Calculations on HfRhNiZn in I-4m2 with PBEsol yield a computed band gap E_g of 0.0 eV.
Calculations on SrCaAg3In in Cm with HSE06 yield a computed band gap E_g of 0.0 eV.
Calculations on NaP3 in R-3m with HSE06@PBE yield a computed band gap E_g of 1.3 eV.
Measurements on MgTiO3 (R-3) find a band gap of 3.7 eV (298 K). Calculations on MgTiO3 in C2/m with PBEsol yield a computed band gap E_g of 3.6 eV.
With HSE06, we obtain for B2AsP in P3m1 (4/4 SL) a computed band gap E_g of 1.4 eV.
Calculations on Lu3Y2GaN6 in P-6m2 (in the unit cell of Sc3Y2GaN6) with DSH yield a computed band gap E_g of 2.6 eV.
Calculations on Ir4Ga3Ge in P4/mmm with HSE06 yield a computed band gap E_g of 0.0 eV.
With HISS, we obtain for HgZn3Se3Te in P3m1 a computed band gap E_g of 0.7 eV.